Relaxed structures from a DFT study of C on Al's site in InAl3P4 (P-43m)

They can include metastable forms and reference structures, such as a clean host or a free molecule. Learned potentials proposed many of the starting structures, and made any amorphous part.

A periodic cell (Al17CIn6P24, charge +1), relaxed in r2SCAN with forces of up to 0.17 eV/Å left:
48
Lattice="-5.5794 -5.5794 5.5794 -5.5794 5.5794 5.5794 -5.5794 0 -11.1589" pbc="T T T"
Al -8.282 0.08 -8.429
P -6.782 1.693 -7.247
In -5.563 0.066 -5.638
Al -8.294 2.863 -5.617
In -11.175 -5.513 -5.521
Al -8.448 -2.718 -5.54
In -11.125 -0.061 -5.538
P -7.031 -1.413 -4.172
P -9.672 1.477 -4.177
P -9.956 -3.889 -3.91
P -12.361 -1.652 -3.907
C -11.165 -2.773 -2.787
Al -8.447 -0.052 -2.848
Al -2.791 0.001 -2.791
Al -11.16 2.796 -2.791
Al -13.874 -0.051 -2.728
Al -5.619 2.785 -2.742
P -9.96 -1.655 -1.672
P -7.035 -4.114 -1.46
P -4.115 -1.478 -1.472
P -7.099 1.39 -1.456
P -15.29 -1.414 -1.408
P -12.649 1.478 -1.4
P -9.711 4.113 -1.44
Al -8.448 -2.83 -0.06
In -11.194 -0.06 -0.044
In -5.58 -0.019 -0.015
Al -8.374 2.761 0.014
P -7.067 -1.483 1.396
P -9.712 1.387 1.425
P -9.734 -4.111 1.472
P -12.661 -1.392 1.506
P -4.133 1.462 1.458
P -7.042 4.104 1.47
Al -5.543 -2.795 2.742
Al -11.157 2.782 2.747
Al -8.372 -0.048 2.79
Al -14.039 0.077 2.847
Al -5.584 2.781 2.833
P -7.007 -4.113 4.108
P -4.078 -1.393 4.072
P -9.672 -1.487 4.185
P -7.031 1.386 4.156
Al -8.293 -2.835 5.642
In -11.162 -0.016 5.588
Al -8.366 2.76 5.569
P -9.644 1.388 7.037
P -7.029 4.117 7.019

A periodic cell (Al17CIn6P24, charge -1), relaxed in r2SCAN with forces of up to 0.11 eV/Å left:
48
Lattice="-5.5794 -5.5794 5.5794 -5.5794 5.5794 5.5794 -5.5794 0 -11.1589" pbc="T T T"
Al -8.227 0.121 -8.397
P -6.638 1.64 -7.211
P -9.641 -1.346 -7.028
Al -8.253 2.822 -5.686
In -5.597 -0.006 -5.59
In -11.145 -5.461 -5.475
Al -8.463 -2.771 -5.496
P -9.66 1.441 -4.2
P -12.647 -1.458 -4.074
P -7.034 -1.483 -4.118
P -12.598 4.128 -4.13
P -9.821 -4.013 -3.792
Al -8.48 -0.118 -2.822
Al -2.762 0.015 -2.761
Al -5.626 2.742 -2.8
Al -11.142 2.768 -2.796
C -10.622 -3.275 -2.31
P -9.831 -1.796 -1.565
P -4.123 -1.461 -1.471
P -7.104 1.373 -1.473
P -7.015 -4.146 -1.434
P -15.291 -1.379 -1.414
P -12.679 1.461 -1.432
P -9.696 4.09 -1.436
In -11.188 -0.116 -0.135
Al -8.381 -2.838 0.007
In -5.574 0.002 0.008
Al -8.374 2.75 0.007
P -9.744 1.381 1.389
P -9.709 -4.156 1.479
P -12.624 -1.457 1.457
P -7.052 -1.445 1.452
P -4.112 1.486 1.455
P -7.038 4.111 1.467
Al -5.557 -2.715 2.811
Al -13.959 -0.003 2.832
Al -8.403 -0.008 2.776
Al -11.161 2.747 2.772
Al -5.57 2.811 2.827
P -9.751 -1.47 4.099
P -7.064 1.463 4.105
P -7.021 -4.066 4.153
Al -8.367 -2.683 5.606
In -11.144 -0.01 5.601
In -5.673 -0.031 5.615
Al -8.374 2.8 5.573
P -9.736 1.509 7.033
Al -8.386 0.016 8.299

A periodic cell (Al17CIn6P24, charge -3), relaxed in r2SCAN with forces of up to 0.21 eV/Å left:
48
Lattice="-5.5794 -5.5794 5.5794 -5.5794 5.5794 5.5794 -5.5794 0 -11.1589" pbc="T T T"
P -7.019 -1.425 -9.673
Al -8.371 0.026 -8.337
P -7.112 1.686 -7.146
P -9.673 -1.458 -6.966
P -9.738 4.127 -6.949
In -5.549 0.176 -5.701
In -11.089 -5.483 -5.478
Al -8.285 -2.835 -5.534
Al -8.403 2.766 -5.468
In -11.124 -0.152 -5.325
P -6.976 -1.355 -4.181
P -9.615 -4.073 -4.077
P -9.634 1.362 -3.953
P -12.716 -1.603 -3.851
Al -2.79 0.083 -2.841
Al -11.121 2.781 -2.765
Al -13.983 0.028 -2.701
C -11.984 -2.494 -2.465
Al -8.451 -0.365 -2.448
P -10.34 -1.935 -1.951
P -7.004 -4.066 -1.504
P -4.092 -1.422 -1.482
P -7.003 1.469 -1.491
P -9.649 4.174 -1.482
P -12.549 1.439 -1.432
Al -8.481 -2.43 -0.415
In -10.935 -0.171 -0.189
In -5.621 0.001 -0.011
Al -8.313 2.805 -0.028
P -9.599 -3.987 1.337
P -12.522 -1.451 1.418
P -7.052 -1.456 1.444
P -9.647 1.444 1.418
P -4.164 1.434 1.476
P -7.004 4.139 1.486
Al -13.864 0.026 2.697
Al -11.124 2.817 2.702
Al -11.103 -2.794 2.762
Al -5.595 -2.721 2.824
Al -8.318 0.014 2.802
Al -5.579 2.774 2.87
P -7.028 -4.101 4.162
P -9.668 -1.433 4.155
P -6.985 1.381 4.256
Al -8.38 -2.802 5.639
In -11.168 0.059 5.566
Al -8.35 2.82 5.598
P -9.714 1.502 7.068

A periodic cell (Al17CIn6P24, charge -2, atomic moments summing to 0.3 μB), relaxed in r2SCAN with forces of up to 0.16 eV/Å left:
48
Lattice="-5.5794 -5.5794 5.5794 -5.5794 5.5794 5.5794 -5.5794 0 -11.1589" pbc="T T T"
P -7.074 -1.406 -9.626
Al -8.267 0.208 -8.227
P -6.573 1.761 -7.338
P -9.692 -1.408 -7.01
Al -8.278 2.669 -5.786
In -5.644 0.082 -5.681
Al -8.438 -2.776 -5.512
In -11.164 -5.461 -5.421
P -7.007 -1.448 -4.154
P -9.695 1.45 -4.16
P -9.73 -4.008 -3.828
Al -8.44 -0.077 -2.832
Al -2.786 0.003 -2.765
Al -11.167 2.774 -2.78
Al -5.621 2.752 -2.825
C -10.49 -3.211 -2.373
P -9.722 -1.753 -1.59
P -7.007 -4.162 -1.456
P -4.138 -1.472 -1.463
P -7.079 1.395 -1.473
P -15.316 -1.383 -1.384
P -12.677 1.447 -1.428
P -9.701 4.103 -1.439
In -11.191 -0.169 -0.16
Al -8.354 -2.837 0.006
In -5.574 0.005 0.026
Al -8.386 2.752 -0.002
P -12.652 -1.535 1.395
P -9.754 1.363 1.374
P -9.708 -4.157 1.46
P -7.045 -1.453 1.475
P -4.13 1.483 1.483
P -7.049 4.107 1.467
Al -11.164 2.75 2.748
Al -5.58 -2.758 2.846
Al -13.926 -0.05 2.792
Al -8.396 0.003 2.788
Al -5.578 2.814 2.848
P -9.749 -1.472 4.094
P -7.065 1.467 4.142
P -7.059 -4.099 4.171
Al -8.392 -2.7 5.624
In -5.665 -0.053 5.649
In -11.146 -0.015 5.599
Al -8.372 2.822 5.615
P -9.748 1.5 7.042
P -7.099 -1.466 7.098
Al -8.412 0.003 8.324

A periodic cell (Al17CIn6P24, atomic moments summing to 0.5 μB), relaxed in r2SCAN with forces of up to 0.15 eV/Å left:
48
Lattice="-5.5794 -5.5794 5.5794 -5.5794 5.5794 5.5794 -5.5794 0 -11.1589" pbc="T T T"
Al -8.269 0.036 -8.417
P -6.845 1.694 -7.188
P -9.624 -1.464 -7.079
P -9.692 4.073 -7.027
In -5.538 0.033 -5.674
Al -8.358 -2.872 -5.591
Al -8.31 2.786 -5.596
In -11.105 -0.158 -5.507
P -7.011 -1.458 -4.209
P -9.673 1.421 -4.174
P -12.57 4.102 -4.152
P -9.678 -4.098 -4.087
P -12.436 -1.644 -3.839
Al -8.474 -0.142 -2.868
Al -2.743 -0.055 -2.781
Al -11.127 2.759 -2.816
Al -13.908 -0.059 -2.744
Al -5.582 2.683 -2.745
C -11.481 -2.548 -2.513
P -10.035 -1.693 -1.657
P -7.02 -4.167 -1.482
P -4.091 -1.521 -1.47
P -7.106 1.309 -1.466
P -12.572 1.421 -1.471
P -9.665 4.087 -1.483
Al -8.48 -2.9 -0.096
In -11.161 -0.08 -0.024
In -5.582 -0.088 -0.018
In -16.635 0.014 0.04
Al -8.368 2.721 -0.006
P -7.095 -1.538 1.383
P -9.697 1.371 1.445
P -4.134 1.383 1.45
P -9.693 -4.196 1.476
P -12.572 -1.519 1.487
P -7.013 4.043 1.462
Al -13.94 -0.012 2.722
Al -11.152 2.759 2.747
Al -5.557 -2.821 2.751
Al -8.37 -0.092 2.797
Al -5.568 2.703 2.828
P -6.979 -4.162 4.134
P -9.655 -1.556 4.194
P -7.011 1.316 4.178
In -11.146 -0.051 5.577
Al -8.338 2.728 5.582
Al -8.275 -2.891 5.677
P -9.662 1.382 7.036

A periodic cell (Al35CIn12P48, charge +1), relaxed in r2SCAN with forces of up to 0.10 eV/Å left:
96
Lattice="5.5794 11.1589 5.5794 5.5794 5.5794 -11.1589 -5.5794 11.1589 -5.5794" pbc="T T T"
P 1.206 18.42 -15.07
Al 2.708 16.806 -13.889
P 1.448 15.27 -12.601
P 4.053 23.722 -12.634
In 0.013 11.176 -11.151
In 0.029 16.809 -11.21
In 5.58 16.761 -11.155
Al 2.716 19.491 -11.215
In 5.568 22.334 -11.16
In 5.551 5.659 -11.105
Al 2.869 8.339 -11.1
In 5.604 11.131 -11.109
Al 2.803 13.946 -11.14
P 4.083 20.855 -9.755
P 1.51 12.575 -9.67
P 7.031 12.651 -9.706
P -1.424 15.323 -9.746
P 4.123 15.306 -9.702
P 1.454 18.208 -9.684
P 4.381 9.517 -9.493
Al 2.885 5.655 -8.432
Al -0.005 8.394 -8.362
C 5.581 8.388 -8.365
Al 8.283 11.107 -8.426
Al 0.007 13.956 -8.35
Al 5.583 13.984 -8.368
Al 2.795 16.751 -8.354
Al 5.585 19.545 -8.368
Al 2.794 22.314 -8.384
Al 5.583 25.098 -8.372
Al 2.869 11.112 -8.308
Al -2.807 11.171 -8.349
P 4.381 7.265 -7.249
P 6.78 9.516 -7.24
P 1.444 9.73 -7.023
P -1.524 12.656 -6.988
P 4.124 12.659 -7.034
P 1.452 15.306 -7.017
P 7.041 15.305 -7.031
P 4.115 18.231 -7.029
P 1.46 20.883 -7.03
P 7.085 20.865 -6.984
P 4.123 23.775 -7.044
Al 2.806 2.815 -5.597
In 0.024 5.603 -5.601
Al -2.799 8.396 -5.566
Al 2.87 8.447 -5.641
In 5.555 11.136 -5.637
In -0.018 11.197 -5.566
Al 8.363 13.943 -5.597
Al 2.791 13.981 -5.561
In -0.002 16.782 -5.574
In 5.584 16.772 -5.588
Al 2.782 19.554 -5.558
Al -2.869 14.025 -5.522
P 1.512 7.082 -4.189
P 7.039 12.586 -4.166
P 4.14 9.728 -4.112
P -1.51 9.773 -4.104
P 1.456 12.64 -4.119
P -1.455 15.3 -4.126
P 4.142 15.317 -4.122
P 9.716 15.271 -4.141
P 1.453 18.223 -4.092
P 7.043 18.223 -4.113
P 4.123 20.891 -4.111
Al 0.011 2.811 -2.81
Al -2.776 5.58 -2.78
Al 2.805 5.607 -2.817
Al 0.011 8.402 -2.802
Al 5.585 8.389 -2.773
Al 2.804 11.197 -2.788
Al 0.004 13.972 -2.788
Al 5.621 13.979 -2.815
Al 2.795 16.757 -2.779
Al -0.042 19.535 -2.768
P 1.455 4.158 -1.479
P 4.113 7.06 -1.463
P 1.462 9.738 -1.462
P -1.461 12.636 -1.464
P 4.152 12.656 -1.467
P 1.454 15.303 -1.452
P 7.111 15.356 -1.489
P -1.435 7.023 -1.434
P 4.12 18.227 -1.449
P 1.416 20.904 -1.406
Al 2.791 8.398 -0.007
In 5.587 11.187 0.004
Al 2.807 13.976 -0.009
P 1.465 12.646 1.447
P 4.144 15.312 1.442
P 4.121 9.728 1.453
P 7.058 12.642 1.452
P 1.465 18.195 1.461
Al 2.782 11.176 2.78
P 4.129 12.639 4.1

A periodic cell (Al35CIn12P48, charge -1), relaxed in r2SCAN:
96
Lattice="5.5794 11.1589 5.5794 5.5794 5.5794 -11.1589 -5.5794 11.1589 -5.5794" pbc="T T T"
P 1.344 18.308 -14.94
Al -0.002 13.965 -13.952
Al 2.786 16.734 -13.898
P 1.445 15.273 -12.59
P 4.037 23.707 -12.643
In -0.018 11.197 -11.17
Al 2.784 13.947 -11.161
Al 2.78 19.466 -11.153
In 5.556 22.327 -11.169
In 5.577 5.742 -11.057
Al 2.785 8.502 -11.147
In 5.45 11.139 -11.123
In -0.021 16.747 -11.146
P 4.089 9.691 -9.659
P 7.003 12.583 -9.715
P 1.397 12.671 -9.69
P -1.485 15.291 -9.68
P 4.131 15.278 -9.699
P 1.464 18.162 -9.664
P 4.098 20.858 -9.722
Al 2.768 11.161 -8.468
Al 2.954 5.711 -8.423
Al 0.02 8.395 -8.367
Al 8.245 11.037 -8.39
Al 5.58 13.934 -8.367
Al 0.015 19.524 -8.361
Al 5.561 19.542 -8.383
Al 2.771 22.317 -8.389
Al -2.815 11.178 -8.338
Al -0.062 13.964 -8.318
Al 2.798 16.719 -8.339
Al 8.38 16.758 -8.345
C 6.132 7.872 -7.872
P 4.531 7.212 -7.205
P 6.92 9.356 -7.136
P 4.091 12.612 -7.067
P 6.997 20.902 -7.076
P 4.089 23.795 -7.059
P 1.469 9.738 -7.042
P 1.445 15.279 -7.004
P 7.029 15.294 -7.034
P 4.124 18.206 -7.019
P 9.676 18.255 -7.022
P 1.454 20.872 -7.019
P -1.539 12.64 -6.949
Al 2.952 8.428 -5.705
In 5.584 11.067 -5.732
Al 2.779 2.823 -5.59
In 0.034 5.611 -5.608
Al -2.803 8.403 -5.581
In 0.001 11.175 -5.578
Al 2.801 13.941 -5.571
Al 8.361 13.94 -5.595
In -0.007 16.757 -5.557
In 5.606 16.766 -5.559
Al 2.792 19.545 -5.555
Al -2.917 13.984 -5.466
P 1.556 7.077 -4.22
P 7.011 12.566 -4.197
P 9.719 15.289 -4.159
P -1.456 9.72 -4.125
P 4.165 9.723 -4.128
P 1.468 12.618 -4.108
P -1.453 15.277 -4.114
P 4.136 15.294 -4.124
P 1.444 18.223 -4.089
P 7.067 18.242 -4.131
P 4.12 20.896 -4.106
Al -0.001 2.821 -2.772
Al -2.793 5.611 -2.806
Al 2.77 5.598 -2.785
Al 0.049 8.38 -2.849
Al 2.823 11.171 -2.789
Al 0.004 13.942 -2.773
Al 5.64 13.978 -2.819
Al 2.798 16.751 -2.785
Al -0.043 19.531 -2.742
P -1.442 7.079 -1.503
P 1.483 9.702 -1.463
P 4.161 12.653 -1.47
P 1.461 15.294 -1.452
P 7.126 15.38 -1.508
P 4.119 18.229 -1.462
P 1.421 4.173 -1.425
P 4.119 7.048 -1.449
P -1.421 12.592 -1.434
P 1.398 20.929 -1.394
Al 2.776 8.354 0.02
In 0.036 11.146 0.018
In 5.576 11.174 0.016
Al 2.814 13.97 0
P 4.146 15.321 1.442
P 1.441 18.212 1.436
P 4.115 9.709 1.466
P 1.477 12.636 1.465
P 7.032 12.643 1.461

A periodic cell (Al35CIn12P48, atomic moments summing to 0.5 μB), relaxed in r2SCAN with forces of up to 0.14 eV/Å left:
96
Lattice="5.5794 11.1589 5.5794 5.5794 5.5794 -11.1589 -5.5794 11.1589 -5.5794" pbc="T T T"
P 1.476 18.238 -15.245
Al 0.008 13.954 -13.963
P 4.154 12.559 -12.573
P 1.478 15.286 -12.643
P 4.09 18.196 -12.643
P 4.031 23.697 -12.648
In 0.029 16.83 -11.267
Al 2.803 13.943 -11.172
Al -2.762 13.96 -11.187
In 5.565 16.776 -11.163
Al 2.659 19.477 -11.248
In 5.554 22.32 -11.166
Al 2.875 8.335 -11.073
In 5.611 11.068 -11.081
P -1.417 15.335 -9.78
P 4.06 20.831 -9.776
P 1.491 12.594 -9.713
P 7.015 12.641 -9.711
P 4.123 15.296 -9.717
P 1.432 18.195 -9.69
P 4.276 9.59 -9.415
Al 2.89 5.676 -8.427
Al -0.004 8.384 -8.362
Al 8.229 11.068 -8.431
Al 0.023 13.963 -8.416
Al 5.568 13.972 -8.367
Al 2.784 16.735 -8.375
Al 5.576 19.538 -8.381
Al 2.789 22.297 -8.391
Al 2.804 11.167 -8.315
C 5.211 8.69 -8.061
P 4.272 7.34 -7.168
P 6.668 9.541 -7.211
P -1.442 12.622 -7.094
P 4.115 18.204 -7.053
P 4.132 23.759 -7.065
P 1.436 9.728 -7.021
P 4.109 12.66 -7.018
P 1.441 15.294 -7.037
P 7.037 15.298 -7.038
P 7.09 20.837 -6.994
P 1.449 20.867 -7.032
In 0.025 5.588 -5.599
Al 2.807 8.437 -5.579
In -5.478 11.193 -5.557
In -0.03 11.179 -5.572
In 5.556 11.174 -5.586
Al -2.789 13.872 -5.578
Al 2.773 13.977 -5.563
Al 8.374 13.951 -5.592
In -0.023 16.744 -5.578
In 5.577 16.755 -5.592
Al 2.783 19.525 -5.582
In 5.594 22.313 -5.594
P 9.734 15.3 -4.157
P 1.5 7.037 -4.149
P -1.431 9.654 -4.126
P 4.115 9.743 -4.094
P 1.439 12.635 -4.116
P 7.045 12.614 -4.137
P -1.484 15.276 -4.142
P 4.134 15.299 -4.123
P 1.448 18.19 -4.125
P 7.029 18.208 -4.122
P 4.129 20.859 -4.141
Al -2.791 11.16 -2.875
Al 0.015 2.793 -2.787
Al -2.774 5.563 -2.779
Al 2.808 5.569 -2.806
Al 0.029 8.335 -2.78
Al 5.564 8.383 -2.78
Al 2.783 11.197 -2.77
Al -0.026 13.966 -2.788
Al 5.624 13.99 -2.798
Al 2.785 16.737 -2.791
Al -0.045 19.488 -2.794
Al 2.786 22.298 -2.803
P 1.485 4.107 -1.455
P 4.108 7.045 -1.459
P 1.446 9.725 -1.452
P 4.146 12.66 -1.462
P 1.446 15.287 -1.457
P 7.123 15.356 -1.486
P 4.125 18.193 -1.467
P 1.441 20.824 -1.481
Al 2.784 8.388 -0.006
In 5.582 11.18 0.001
Al 2.797 13.968 -0.001
Al 2.788 19.516 -0.009
P 7.058 12.633 1.444
P 4.15 15.291 1.446
P 4.121 9.716 1.453
P 1.466 12.631 1.459
P 1.46 18.174 1.457
Al 2.803 11.178 2.803
P 4.157 12.616 4.144

A periodic cell (Al17CIn6P24, atomic moments summing to 0.4 μB), relaxed in r2SCAN with forces of up to 0.27 eV/Å left:
48
Lattice="-5.5794 -5.5794 5.5794 -5.5794 5.5794 5.5794 -5.5794 0 -11.1589" pbc="T T T"
Al -8.261 0.061 -8.372
P -6.791 1.652 -7.22
P -9.639 -1.436 -7.051
P -9.687 4.133 -6.973
In -5.552 0.052 -5.638
Al -8.271 2.802 -5.613
In -11.13 -5.526 -5.494
Al -8.42 -2.78 -5.509
In -11.115 -0.103 -5.497
P -7.002 -1.44 -4.155
P -9.648 1.442 -4.143
P -12.584 4.106 -4.112
P -9.899 -3.932 -3.906
P -12.376 -1.669 -3.901
C -11.143 -2.807 -2.769
Al -8.422 -0.094 -2.803
Al -2.764 -0.013 -2.77
Al -11.135 2.767 -2.772
Al -13.85 -0.093 -2.741
Al -5.582 2.765 -2.745
P -9.897 -1.671 -1.643
P -4.091 -1.496 -1.451
P -7.008 -4.138 -1.447
P -12.622 1.44 -1.4
P -7.061 1.381 -1.446
P -9.677 4.1 -1.437
Al -8.421 -2.822 -0.061
In -11.147 -0.099 -0.048
In -5.556 -0.032 0.007
Al -8.351 2.744 0.021
P -7.034 -1.502 1.425
P -9.688 1.376 1.442
P -9.696 -4.132 1.474
P -12.625 -1.434 1.503
P -4.107 1.437 1.483
P -7.019 4.086 1.486
Al -5.526 -2.816 2.779
Al -8.344 -0.058 2.806
Al -14.006 0.061 2.823
Al -11.135 2.763 2.764
Al -5.559 2.76 2.851
P -6.993 -4.13 4.141
P -9.65 -1.505 4.188
P -7.003 1.371 4.18
In -11.133 -0.033 5.6
Al -8.337 2.746 5.596
Al -8.271 -2.826 5.68
P -9.63 1.38 7.057

A periodic cell (Al17CIn6P24, charge +1), relaxed in HSE06:
48
Lattice="-5.5794 -5.5794 5.5794 -5.5794 5.5794 5.5794 -5.5794 0 -11.1589" pbc="T T T"
Al -8.275 0.085 -8.437
P -6.781 1.69 -7.246
In -5.546 0.075 -5.644
Al -8.284 2.875 -5.623
In -11.191 -5.507 -5.521
Al -8.455 -2.707 -5.533
In -11.115 -0.064 -5.53
P -7.02 -1.401 -4.183
P -9.662 1.49 -4.186
P -9.959 -3.893 -3.914
P -12.358 -1.655 -3.908
Al -8.458 -0.058 -2.862
C -11.163 -2.776 -2.787
Al -2.79 -0.006 -2.788
Al -11.161 2.785 -2.788
Al -13.868 -0.057 -2.721
Al -5.625 2.788 -2.738
P -9.966 -1.654 -1.668
P -7.018 -4.115 -1.458
P -4.127 -1.477 -1.467
P -7.108 1.379 -1.467
P -15.298 -1.407 -1.399
P -12.663 1.488 -1.394
P -9.708 4.105 -1.442
Al -8.454 -2.844 -0.067
In -11.206 -0.06 -0.05
In -5.588 -0.017 -0.01
Al -8.37 2.754 0.013
P -7.078 -1.495 1.391
P -9.713 1.379 1.418
P -9.731 -4.106 1.487
P -12.667 -1.382 1.517
P -4.139 1.466 1.461
P -7.038 4.104 1.467
Al -5.54 -2.789 2.738
Al -11.154 2.783 2.736
Al -8.368 -0.048 2.789
Al -5.588 2.783 2.84
Al -14.043 0.087 2.859
P -7.012 -4.103 4.097
P -4.072 -1.385 4.065
P -9.665 -1.494 4.183
P -7.027 1.378 4.165
Al -8.29 -2.837 5.646
In -11.15 -0.019 5.589
Al -8.371 2.757 5.567
P -9.637 1.385 7.046
P -7.03 4.105 7.021

A periodic cell (Al17CIn6P24, net moment 1 μB), relaxed in HSE06 with forces of up to 0.12 eV/Å left:
48
Lattice="-5.5794 -5.5794 5.5794 -5.5794 5.5794 5.5794 -5.5794 0 -11.1589" pbc="T T T"
Al -8.267 0.039 -8.421
P -6.852 1.692 -7.181
P -9.613 -1.461 -7.068
P -9.702 4.068 -7.035
In -5.534 0.035 -5.676
Al -8.359 -2.889 -5.591
Al -8.309 2.799 -5.595
In -11.103 -0.162 -5.502
P -7.02 -1.458 -4.222
P -9.665 1.423 -4.18
P -12.567 4.101 -4.154
P -9.681 -4.091 -4.079
P -12.442 -1.639 -3.837
Al -8.479 -0.148 -2.873
Al -2.743 -0.059 -2.771
Al -11.116 2.763 -2.82
Al -13.913 -0.056 -2.739
Al -5.571 2.677 -2.739
C -11.493 -2.54 -2.501
P -10.044 -1.685 -1.646
P -7.022 -4.168 -1.489
P -4.101 -1.526 -1.467
P -7.114 1.308 -1.476
P -12.562 1.425 -1.482
P -9.658 4.092 -1.484
Al -8.482 -2.903 -0.101
In -11.166 -0.074 -0.018
In -5.588 -0.084 -0.022
In -16.628 0.013 0.043
Al -8.367 2.719 -0.007
P -7.092 -1.549 1.375
P -9.694 1.371 1.449
P -4.134 1.386 1.444
P -9.684 -4.2 1.477
P -12.559 -1.526 1.497
P -7.015 4.043 1.463
Al -13.939 -0.011 2.709
Al -11.159 2.763 2.737
Al -5.551 -2.811 2.759
Al -8.365 -0.098 2.793
Al -5.576 2.695 2.826
P -6.97 -4.164 4.134
P -9.653 -1.552 4.198
P -7.014 1.308 4.184
In -11.151 -0.049 5.578
Al -8.338 2.728 5.583
Al -8.27 -2.89 5.674
P -9.667 1.385 7.038

A periodic cell (Al17CIn6P24, charge -1), relaxed in HSE06:
48
Lattice="-5.5794 -5.5794 5.5794 -5.5794 5.5794 5.5794 -5.5794 0 -11.1589" pbc="T T T"
Al -8.221 0.123 -8.396
P -6.629 1.628 -7.203
P -9.643 -1.335 -7.024
Al -8.25 2.822 -5.695
In -5.592 -0.006 -5.586
In -11.148 -5.46 -5.471
Al -8.47 -2.769 -5.494
P -9.659 1.442 -4.211
P -12.642 -1.464 -4.067
P -7.034 -1.484 -4.121
P -12.593 4.122 -4.126
P -9.825 -4.011 -3.794
Al -8.487 -0.121 -2.831
Al -2.756 0.015 -2.759
Al -5.634 2.739 -2.802
Al -11.14 2.757 -2.794
C -10.626 -3.273 -2.312
P -9.834 -1.795 -1.567
P -4.126 -1.457 -1.469
P -7.105 1.359 -1.474
P -7.014 -4.146 -1.434
P -15.291 -1.371 -1.411
P -12.685 1.462 -1.43
P -9.7 4.088 -1.433
In -11.194 -0.121 -0.142
Al -8.385 -2.837 0.006
In -5.57 0.004 0.017
Al -8.371 2.746 0.004
P -9.749 1.375 1.378
P -9.709 -4.159 1.483
P -12.629 -1.457 1.454
P -7.053 -1.445 1.454
P -4.105 1.494 1.458
P -7.034 4.113 1.461
Al -5.556 -2.709 2.817
Al -13.964 0 2.832
Al -8.405 -0.005 2.777
Al -11.158 2.744 2.77
Al -5.567 2.817 2.827
P -9.758 -1.475 4.092
P -7.058 1.465 4.103
P -7.021 -4.062 4.159
Al -8.364 -2.672 5.608
In -11.137 -0.007 5.6
In -5.677 -0.033 5.619
Al -8.374 2.799 5.573
P -9.736 1.514 7.04
Al -8.381 0.014 8.295

A periodic cell (Al17CIn6P24, charge -2, net moment 1 μB), relaxed in HSE06 with forces of up to 0.15 eV/Å left:
48
Lattice="-5.5794 -5.5794 5.5794 -5.5794 5.5794 5.5794 -5.5794 0 -11.1589" pbc="T T T"
P -7.07 -1.42 -9.624
Al -8.253 0.214 -8.231
P -6.553 1.748 -7.328
P -9.689 -1.39 -7.008
Al -8.27 2.668 -5.801
In -5.639 0.079 -5.671
Al -8.45 -2.773 -5.511
In -11.172 -5.461 -5.415
P -7.009 -1.452 -4.157
P -9.695 1.452 -4.181
P -12.679 -1.475 -4.052
P -9.728 -4.013 -3.828
Al -8.451 -0.079 -2.846
Al -2.787 0.001 -2.763
Al -5.634 2.745 -2.829
Al -11.167 2.756 -2.781
C -10.479 -3.214 -2.37
P -9.721 -1.754 -1.588
P -7.006 -4.157 -1.456
P -4.136 -1.477 -1.458
P -7.088 1.382 -1.472
P -15.312 -1.37 -1.374
P -12.687 1.448 -1.423
P -9.716 4.105 -1.442
In -11.196 -0.173 -0.166
Al -8.353 -2.834 0.01
In -5.566 0.008 0.03
Al -8.389 2.757 -0.009
P -12.657 -1.534 1.389
P -9.752 1.356 1.362
P -9.709 -4.157 1.462
P -7.047 -1.444 1.48
P -4.124 1.493 1.487
P -7.048 4.112 1.458
Al -11.158 2.747 2.743
Al -13.926 -0.05 2.795
Al -8.402 0.008 2.799
Al -5.57 2.831 2.845
Al -5.586 -2.745 2.86
P -9.759 -1.485 4.086
P -7.048 1.473 4.133
P -7.063 -4.1 4.175
Al -8.39 -2.693 5.624
In -11.136 -0.011 5.596
Al -8.369 2.808 5.615
In -5.674 -0.058 5.652
P -9.756 1.511 7.059
Al -8.411 0.002 8.32

A periodic cell (Al17CIn6P24, charge -3), relaxed in HSE06:
48
Lattice="-5.5794 -5.5794 5.5794 -5.5794 5.5794 5.5794 -5.5794 0 -11.1589" pbc="T T T"
P -7.015 -1.424 -9.679
Al -8.371 0.025 -8.339
P -7.112 1.685 -7.146
P -9.734 4.118 -6.956
P -9.667 -1.454 -6.949
In -5.546 0.187 -5.697
In -11.08 -5.49 -5.485
Al -8.28 -2.843 -5.528
Al -8.403 2.76 -5.469
In -11.121 -0.148 -5.316
P -6.976 -1.347 -4.188
P -9.617 -4.075 -4.08
P -12.714 -1.6 -3.852
P -9.622 1.352 -3.946
Al -2.796 0.086 -2.841
Al -11.112 2.78 -2.774
Al -13.981 0.03 -2.701
C -11.991 -2.489 -2.461
Al -8.442 -0.379 -2.438
P -10.357 -1.916 -1.933
P -7.012 -4.071 -1.511
P -4.102 -1.421 -1.484
P -7.003 1.476 -1.5
P -9.655 4.181 -1.479
P -12.542 1.445 -1.438
Al -8.474 -2.42 -0.426
In -10.958 -0.163 -0.178
In -5.633 -0.002 -0.015
Al -8.319 2.802 -0.031
P -9.591 -3.981 1.331
P -12.519 -1.458 1.419
P -9.654 1.436 1.413
P -7.05 -1.464 1.452
P -4.165 1.428 1.469
P -7.011 4.135 1.487
Al -13.87 0.023 2.686
Al -11.133 2.816 2.696
Al -11.093 -2.795 2.762
Al -5.587 -2.714 2.833
Al -8.312 0.018 2.802
Al -5.579 2.769 2.867
P -7.022 -4.105 4.162
P -9.666 -1.425 4.158
P -6.98 1.379 4.264
Al -8.377 -2.804 5.638
In -11.174 0.058 5.569
Al -8.354 2.822 5.596
P -9.717 1.504 7.069
